First-principles data

Within LDA, the In<sub>2</sub>S<sub>3</sub>/In<sub>2</sub>S<sub>3</sub> bilayer with α-In<sub>2</sub>Se<sub>3</sub>-type layers, sixfold sides facing each other and stacking sequence AbBcA BaCcB (4 GPa pressure applied perpendicular to the layers, first letter is the lowest site, anion sites in capitals) (remark: not checked against measurements; a layer's own planes slip at some shifts, so it may keep its form only by symmetry) is found to have an E<sub>VBM</sub> − E<sub>vac</sub> (top side) of -5.114 eV and a CBM energy referenced to the top-surface vacuum level of -4.556 eV.
monolayer ZrS2 on a polar monolayer of α-In2Se3-type In2Te3 (2×2 on √3×√3 cells, rotated by 30°, the polar layer strained to fit, the polar layer's dipole towards ZrS2, which lies on its fourfold side) was studied in rev-vdW-DF2 (remark: not checked against measurements; rough, as the gap is nearly or fully closed), where its E<sub>VBM</sub> − E<sub>vac</sub> (top side) equals -5.449 eV and its CBM energy referenced to the top-surface vacuum level equals -5.521 eV.
Within rev-vdW-DF2, a parallel bilayer of CdI2-type ZnBr2 on GaSe in AbbA CaB stacking (stacking notation starts at the bottom, capitals mark anions, common in-plane lattice imposed on the layers) (remark: not checked against measurements) is found to have an E<sub>VBM</sub> − E<sub>vac</sub> (top side) of -5.883 eV and a CBM energy referenced to the top-surface vacuum level of -4.075 eV.
a parallel bilayer of MoSi2N4 in AbBcBbA BcCaCcB stacking (under a vertical pressure of 8 GPa, sites lettered from the bottom, anions in capitals) was studied in HSE06 on r2SCAN+rVV10 geometries (remark: not checked against measurements), where its Γ-point valence band edge referenced to the upper vacuum level equals -5.334 eV, its wavefunction weight on layer 1 from the bottom at the valence band edge E<sub>v</sub> equals 97 %, its wavefunction weight on layer 2 from the bottom at the valence band edge E<sub>v</sub> equals 3 %, its CBM at K vs. vacuum (top surface) equals -3.419 eV, its contribution of layer 1 from the bottom to the conduction band minimum equals 0.00 % and its contribution of layer 2 from the bottom to the conduction band minimum equals 100 %.